Relaxed structures from a DFT study of Sn on In's site at the In core of the 30° Shockley partial in InP (F-43m)

They can include metastable forms and reference structures, such as a clean host or a free molecule. Learned potentials proposed many of the starting structures, and made any amorphous part.

The defect in the dipole's cell (In287P288Sn, charge +1), relaxed in r2SCAN:
576
Lattice="22.3452 -20.4671 0.9988 21.172 20.4671 -0.9253 0 0 16.707" pbc="T T T"
P 13.006 9.79 -0.408
In 27.544 7.222 -0.262
P 27.513 9.776 -0.259
In 15.435 10.629 -0.277
In 29.908 10.642 -0.344
P 15.468 13.193 -0.252
P 17.894 6.388 -0.23
P 25.141 6.374 -0.2
In 20.313 7.227 -0.195
P 20.285 9.782 -0.209
In 22.698 10.628 -0.205
P 22.7 13.184 -0.164
In 17.894 14.039 -0.174
In 25.106 14.035 -0.199
P 17.968 16.598 -0.08
P 25.131 16.59 -0.114
In 20.393 17.468 -0.056
In 15.859 0.442 0.033
In 22.939 0.414 0.019
P 13.522 -0.48 0.14
In 27.997 -2.982 0.228
In 13.549 -3.035 0.294
P 32.961 -3.744 0.362
In 11.177 -6.568 0.485
In 32.947 -6.333 0.481
P 11.227 -4.052 0.495
P 8.738 -7.285 0.62
In 6.348 -3.007 0.739
In 35.391 -2.952 0.851
P 6.394 -0.444 0.874
In 4.061 0.469 0.995
P 42.96 -0.44 1.101
In 40.57 0.429 1.166
P 4.408 3.004 1.247
P 35.595 -0.384 1.307
In 6.861 3.833 1.306
P 6.922 6.39 1.421
In 35.946 3.886 1.52
P 9.976 -0.639 1.632
P 35.962 6.431 1.558
In 9.361 7.205 1.617
P 11.892 2.921 1.717
P 33.515 3.113 1.694
In 31.141 7.289 1.697
P 31.131 9.831 1.729
In 11.796 10.668 1.662
In 14.302 3.826 1.842
P 14.244 6.383 1.762
P 28.758 6.392 1.823
In 16.669 7.228 1.849
P 16.654 9.787 1.821
In 26.31 10.628 1.836
In 28.809 3.838 1.879
P 21.523 6.377 1.9
In 23.933 7.224 1.889
P 23.903 9.78 1.881
In 19.075 10.631 1.878
P 19.094 13.19 1.918
P 26.306 13.183 1.875
In 21.509 14.043 1.934
P 31.307 -0.428 1.97
P 19.182 2.975 1.95
P 26.421 2.97 1.951
In 21.593 3.822 1.964
P 21.568 16.601 2.029
In 23.979 17.468 2.001
P 24.177 -0.443 2.105
In 12.245 0.41 2.143
In 19.346 0.427 2.131
In 26.572 0.419 2.062
P 16.947 -0.427 2.183
P 19.532 -17.48 2.297
In 21.942 -16.616 2.251
P 22.008 -14.058 2.336
In 24.425 -13.207 2.342
In 21.995 -6.393 2.339
P 21.93 -3.838 2.262
In 17.102 -2.98 2.299
In 24.342 -2.994 2.269
In 17.2 -13.195 2.397
P 17.2 -10.642 2.426
P 24.449 -10.648 2.372
In 19.61 -9.795 2.376
In 26.87 -9.803 2.417
P 19.584 -7.239 2.358
P 26.864 -7.24 2.385
In 14.753 -6.404 2.448
P 14.709 -3.848 2.409
P 29.243 -3.822 2.355
In 31.667 -2.965 2.404
Sn 33.53 0.681 2.408
In 29.286 -6.39 2.458
In 9.963 -3.103 2.478
P 31.728 -10.685 2.561
In 12.375 -9.818 2.566
P 12.357 -7.269 2.609
P 34.166 -7.22 2.596
In 7.533 -6.436 2.716
In 36.6 -6.402 2.823
P 7.56 -3.885 2.777
In 7.826 0.429 2.804
P 36.66 -3.835 2.913
In 39.114 -3.015 3.014
P 2.974 -0.439 3.102
P 39.373 -0.463 3.237
In 0.588 0.437 3.162
In 37.004 0.393 3.365
P 8.136 2.929 3.378
P 37.107 2.968 3.576
In 10.593 3.725 3.745
P 10.585 6.309 3.727
In 34.778 7.274 3.665
In 32.351 4.001 3.809
P 32.346 6.518 3.789
In 13.001 7.212 3.832
P 13.007 9.787 3.771
In 29.924 10.658 3.829
P 17.887 6.375 3.949
In 27.55 7.242 3.914
P 27.523 9.795 3.916
In 15.431 10.636 3.899
P 15.456 13.202 3.925
P 15.525 2.97 3.968
P 30.02 2.977 3.958
In 17.952 3.818 4.024
In 25.21 3.826 4.033
P 25.149 6.381 3.975
In 20.306 7.222 3.984
P 20.286 9.78 3.968
In 22.7 10.633 3.973
P 22.716 13.192 4.012
In 17.884 14.038 4.008
In 25.125 14.051 3.978
In 30.107 0.407 4.098
P 22.812 2.97 4.06
P 17.946 16.597 4.111
P 25.191 16.613 4.061
In 20.369 17.462 4.125
P 27.735 -0.454 4.186
P 20.583 -0.438 4.205
In 15.66 0.425 4.235
In 22.975 0.42 4.185
P 23.132 -17.473 4.337
In 25.554 -16.611 4.342
In 20.72 -2.989 4.345
In 18.335 -16.62 4.397
P 25.63 -14.054 4.435
In 20.802 -13.205 4.43
P 23.21 -7.242 4.435
In 18.379 -6.394 4.449
P 18.319 -3.84 4.38
P 25.566 -3.846 4.377
In 27.983 -2.998 4.42
P 13.221 -0.436 4.369
P 18.39 -14.061 4.474
In 28.055 -13.209 4.501
P 20.814 -10.646 4.463
P 28.092 -10.646 4.517
In 16.004 -9.797 4.526
In 23.23 -9.799 4.457
P 15.976 -7.247 4.519
In 25.629 -6.403 4.462
P 32.996 -3.738 4.547
In 13.476 -2.986 4.476
P 13.603 -10.654 4.621
In 30.519 -9.799 4.628
P 30.534 -7.222 4.567
In 11.114 -6.359 4.671
In 32.955 -6.33 4.658
P 11.058 -3.768 4.689
P 8.733 -7.257 4.796
In 6.435 -2.999 4.907
In 35.46 -2.991 5.02
P 6.738 -0.44 4.998
In 4.294 0.428 5.137
P 42.883 -0.445 5.291
In 33.606 0.662 5.298
In 40.498 0.431 5.374
P 4.446 2.982 5.413
P 35.838 -0.477 5.476
In 6.885 3.816 5.464
P 6.933 6.379 5.584
In 35.971 3.911 5.681
P 35.98 6.452 5.742
In 9.365 7.204 5.785
In 11.796 10.669 5.838
P 11.841 2.886 5.925
P 33.569 3.129 5.853
P 14.23 6.36 5.944
In 31.135 7.3 5.9
P 31.129 9.84 5.909
In 14.273 3.795 6.031
In 28.799 3.841 6.032
P 28.754 6.395 5.996
In 16.657 7.217 6.024
P 16.649 9.779 5.994
In 26.309 10.622 6.014
P 19.189 2.975 6.125
P 26.412 2.97 6.125
In 21.599 3.822 6.141
P 21.525 6.376 6.076
In 23.935 7.222 6.064
P 23.902 9.777 6.057
In 19.071 10.625 6.053
P 19.095 13.185 6.09
P 26.299 13.175 6.058
In 21.51 14.043 6.106
P 31.452 -0.399 6.161
P 21.574 16.602 6.194
In 23.985 17.477 6.158
P 16.969 -0.437 6.28
P 24.152 -0.446 6.296
In 19.363 0.425 6.266
In 26.538 0.418 6.266
In 21.928 -16.613 6.431
P 21.926 -3.839 6.448
P 19.516 -17.479 6.477
P 22.001 -14.056 6.513
In 24.417 -13.199 6.52
P 24.447 -10.641 6.548
P 19.583 -7.235 6.543
In 21.995 -6.393 6.521
P 14.71 -3.857 6.535
P 29.26 -3.817 6.53
In 17.102 -2.988 6.454
In 24.338 -2.996 6.451
In 17.214 -13.183 6.577
P 17.205 -10.632 6.612
In 19.614 -9.79 6.557
In 26.87 -9.798 6.597
P 26.867 -7.236 6.561
In 14.759 -6.411 6.605
In 29.291 -6.384 6.637
In 31.685 -2.934 6.576
In 12.103 0.402 6.564
P 31.729 -10.686 6.734
In 12.376 -9.822 6.702
P 12.361 -7.276 6.698
P 34.163 -7.221 6.776
In 7.527 -6.452 6.905
In 9.927 -3.102 6.918
In 36.597 -6.408 7.016
P 7.528 -3.905 6.999
P 36.65 -3.847 7.127
In 39.092 -2.999 7.207
P 3.005 -0.428 7.19
In 7.681 0.446 7.232
In 0.61 0.436 7.279
P 39.307 -0.444 7.457
In 36.926 0.459 7.612
P 8.09 2.965 7.581
P 9.932 -0.629 7.743
P 37.102 3.011 7.763
In 34.764 7.289 7.844
In 10.561 3.744 7.942
P 10.575 6.323 7.906
P 13.006 9.789 7.947
In 32.355 3.911 7.961
P 32.355 6.459 7.957
In 12.996 7.215 8.009
In 29.908 10.642 8.011
P 15.555 2.976 8.141
P 29.995 3.002 8.121
P 17.894 6.389 8.124
In 27.545 7.222 8.096
P 20.284 9.783 8.145
P 27.513 9.776 8.095
In 15.435 10.629 8.077
In 22.697 10.628 8.15
P 15.467 13.192 8.104
In 30.171 0.459 8.211
P 22.809 2.966 8.24
In 17.967 3.837 8.195
In 25.212 3.82 8.215
P 25.142 6.373 8.154
In 20.313 7.227 8.16
P 22.699 13.185 8.191
In 17.892 14.04 8.181
In 25.105 14.035 8.156
P 25.13 16.59 8.241
P 27.786 -0.438 8.335
P 17.966 16.599 8.277
In 20.39 17.468 8.298
P 20.537 -0.433 8.39
In 15.86 0.442 8.387
In 22.94 0.414 8.372
P 23.139 -17.475 8.503
In 25.563 -16.615 8.501
In 20.702 -2.984 8.523
P 13.523 -0.48 8.493
In 18.336 -16.614 8.584
P 25.632 -14.058 8.6
In 20.804 -13.203 8.611
P 20.82 -10.645 8.64
In 23.234 -9.798 8.636
P 23.216 -7.24 8.612
In 18.365 -6.388 8.628
In 25.634 -6.397 8.638
P 18.295 -3.832 8.559
P 25.577 -3.839 8.551
In 13.55 -3.035 8.647
In 27.994 -2.983 8.589
P 18.395 -14.056 8.654
In 28.061 -13.223 8.668
P 28.092 -10.658 8.691
In 15.987 -9.791 8.705
P 15.956 -7.236 8.7
P 30.529 -7.231 8.745
P 32.979 -3.747 8.724
P 13.576 -10.625 8.8
In 30.517 -9.806 8.804
In 11.178 -6.567 8.838
In 32.949 -6.33 8.837
P 11.228 -4.052 8.849
P 8.739 -7.285 8.973
In 6.347 -3.008 9.094
In 35.42 -2.932 9.203
P 6.393 -0.444 9.229
In 4.059 0.468 9.35
P 42.958 -0.44 9.454
In 40.565 0.425 9.522
P 35.621 -0.398 9.63
P 4.407 3.003 9.601
In 6.859 3.832 9.66
P 6.921 6.389 9.775
In 35.928 3.893 9.873
P 35.972 6.441 9.912
P 9.976 -0.639 9.986
P 33.525 3.125 10.036
In 9.36 7.204 9.97
In 11.795 10.669 10.017
P 11.892 2.921 10.071
P 14.244 6.383 10.116
In 31.145 7.288 10.055
P 31.132 9.831 10.082
In 14.302 3.826 10.196
In 28.82 3.828 10.238
P 28.763 6.386 10.176
In 16.668 7.229 10.203
In 23.935 7.223 10.244
P 16.653 9.788 10.177
P 23.904 9.779 10.234
In 19.074 10.632 10.233
In 26.311 10.627 10.191
P 26.306 13.182 10.228
P 31.268 -0.457 10.319
P 19.183 2.975 10.304
P 26.426 2.968 10.305
In 21.595 3.821 10.319
P 21.524 6.376 10.254
P 19.091 13.191 10.273
In 21.507 14.044 10.289
In 26.573 0.415 10.418
P 21.565 16.603 10.384
In 23.977 17.468 10.355
P 16.949 -0.427 10.537
P 24.176 -0.443 10.458
In 12.245 0.41 10.497
In 19.349 0.427 10.486
In 21.938 -16.618 10.605
P 21.929 -3.838 10.615
In 24.34 -2.994 10.622
P 19.53 -17.483 10.652
P 22.007 -14.061 10.69
In 24.423 -13.211 10.696
P 24.445 -10.652 10.726
In 19.612 -9.791 10.73
P 19.584 -7.237 10.711
P 26.856 -7.25 10.738
In 21.996 -6.392 10.692
P 29.232 -3.842 10.708
In 17.103 -2.98 10.652
In 31.649 -2.957 10.743
In 33.509 0.659 10.673
In 17.204 -13.188 10.752
P 17.204 -10.636 10.78
In 26.866 -9.809 10.77
In 14.754 -6.403 10.802
In 29.277 -6.401 10.812
P 14.71 -3.847 10.762
In 9.964 -3.104 10.832
P 31.727 -10.687 10.914
In 12.376 -9.816 10.92
P 12.358 -7.268 10.963
P 34.164 -7.221 10.952
In 7.535 -6.439 11.071
P 7.561 -3.887 11.131
In 36.598 -6.403 11.18
In 7.825 0.429 11.158
P 36.659 -3.842 11.273
In 39.106 -3.01 11.371
P 2.969 -0.439 11.457
In 0.58 0.435 11.518
P 39.367 -0.461 11.593
In 36.981 0.376 11.702
P 8.135 2.929 11.732
P 37.099 2.959 11.923
In 34.775 7.274 12.015
In 10.593 3.725 12.099
In 32.376 3.988 12.149
P 10.584 6.309 12.081
P 32.347 6.513 12.146
P 13.006 9.787 12.125
In 13.001 7.212 12.186
In 29.928 10.653 12.186
P 15.526 2.97 12.322
P 30.036 2.967 12.309
P 17.887 6.375 12.302
P 25.153 6.378 12.329
In 20.306 7.222 12.337
In 27.555 7.238 12.266
P 20.287 9.78 12.321
P 27.525 9.792 12.27
In 15.43 10.637 12.255
In 22.7 10.633 12.326
P 15.454 13.203 12.283
In 25.125 14.051 12.331
In 30.117 0.388 12.443
P 22.815 2.969 12.414
In 17.952 3.817 12.378
In 25.215 3.822 12.386
P 22.716 13.192 12.365
In 17.881 14.041 12.364
P 25.191 16.613 12.414
P 27.733 -0.455 12.544
In 22.981 0.418 12.541
P 17.941 16.6 12.468
In 20.364 17.464 12.481
P 20.587 -0.437 12.56
In 15.661 0.425 12.588
P 23.129 -17.475 12.692
In 18.32 -16.626 12.749
In 25.551 -16.613 12.696
P 18.32 -3.839 12.733
P 25.562 -3.849 12.729
In 20.721 -2.989 12.699
P 13.222 -0.436 12.722
P 18.391 -14.064 12.826
P 25.628 -14.056 12.789
In 20.799 -13.207 12.783
P 20.813 -10.648 12.816
In 23.228 -9.801 12.81
P 23.208 -7.244 12.789
In 18.38 -6.393 12.803
In 25.626 -6.405 12.814
In 13.476 -2.987 12.829
In 27.979 -2.998 12.767
In 28.053 -13.211 12.855
P 28.091 -10.648 12.87
In 16.004 -9.796 12.879
P 15.977 -7.246 12.873
P 30.532 -7.226 12.919
P 32.989 -3.733 12.891
P 13.604 -10.653 12.975
In 30.518 -9.801 12.982
In 11.115 -6.36 13.025
In 32.951 -6.319 13.009
P 11.059 -3.769 13.043
P 8.735 -7.261 13.151
In 6.435 -3 13.261
In 35.454 -2.977 13.371
P 6.737 -0.44 13.351
In 4.292 0.427 13.49
In 33.591 0.649 13.468
P 42.873 -0.443 13.65
In 40.483 0.427 13.731
P 35.831 -0.475 13.833
P 4.446 2.982 13.767
In 6.884 3.816 13.817
P 6.933 6.379 13.938
In 35.953 3.905 14.021
P 35.98 6.449 14.091
In 9.364 7.205 14.139
P 33.57 3.097 14.202
In 11.795 10.672 14.192
P 11.841 2.886 14.278
P 14.23 6.36 14.297
In 31.143 7.289 14.256
P 16.649 9.778 14.348
P 31.131 9.832 14.268
In 14.273 3.795 14.385
In 28.806 3.837 14.368
P 21.526 6.376 14.429
P 28.758 6.393 14.35
In 16.657 7.216 14.377
In 23.936 7.221 14.415
P 23.902 9.776 14.41
In 19.072 10.625 14.406
In 26.309 10.621 14.366
P 19.096 13.184 14.443
P 26.299 13.175 14.411
P 31.47 -0.387 14.517
P 19.19 2.975 14.478
P 26.417 2.968 14.48
In 21.6 3.821 14.493
In 21.511 14.043 14.458
P 21.575 16.602 14.546
In 23.985 17.477 14.511
P 16.969 -0.437 14.634
In 19.363 0.425 14.619
In 26.549 0.416 14.624
P 24.159 -0.445 14.656
P 19.51 -17.482 14.83
In 21.923 -16.615 14.784
P 21.927 -3.838 14.802
In 17.102 -2.989 14.808
In 24.338 -2.996 14.804
P 21.999 -14.058 14.867
In 17.212 -13.184 14.926
In 24.415 -13.2 14.874
P 24.446 -10.643 14.902
In 19.614 -9.79 14.91
In 26.868 -9.8 14.95
P 19.583 -7.235 14.897
P 26.865 -7.238 14.914
In 21.995 -6.393 14.874
P 14.71 -3.857 14.889
P 29.255 -3.821 14.878
In 31.671 -2.913 14.908
In 12.103 0.402 14.917
P 17.205 -10.633 14.965
In 14.759 -6.412 14.959
In 29.288 -6.385 14.986
P 31.729 -10.686 15.088
In 12.376 -9.824 15.056
P 12.361 -7.277 15.052
P 34.161 -7.218 15.127
In 7.528 -6.452 15.258
In 9.927 -3.102 15.271
In 36.594 -6.402 15.372
P 7.529 -3.906 15.352
P 36.641 -3.837 15.484
P 3.004 -0.427 15.544
In 39.085 -2.995 15.562
In 0.61 0.437 15.632
In 7.681 0.446 15.584
P 39.289 -0.44 15.827
In 36.902 0.472 15.94
P 8.091 2.965 15.934
P 9.932 -0.629 16.096
P 37.096 3.016 16.11
In 34.764 7.283 16.189
In 10.561 3.744 16.295
In 32.353 3.889 16.275
P 10.575 6.323 16.26
P 32.361 6.44 16.321
In 12.997 7.216 16.363
In 30.187 0.472 16.532
P 15.555 2.975 16.494
P 29.99 3.01 16.476
In 17.967 3.836 16.548
P 22.809 2.967 16.594
In 25.212 3.821 16.564
P 20.536 -0.433 16.745
P 27.807 -0.434 16.702
P 23.139 -17.475 16.856
In 18.336 -16.614 16.935
In 25.563 -16.614 16.854
P 18.295 -3.833 16.913
P 25.58 -3.837 16.905
In 20.702 -2.985 16.876
P 18.393 -14.057 17.006
P 25.632 -14.057 16.954
In 20.802 -13.203 16.964
In 28.061 -13.222 17.022
P 28.092 -10.656 17.044
P 20.82 -10.646 16.994
In 23.234 -9.797 16.99
P 23.218 -7.239 16.966
In 18.364 -6.389 16.982
In 25.636 -6.395 16.991
In 15.987 -9.794 17.057
P 15.956 -7.238 17.054
P 30.527 -7.229 17.096
P 13.575 -10.631 17.153
In 30.517 -9.805 17.158
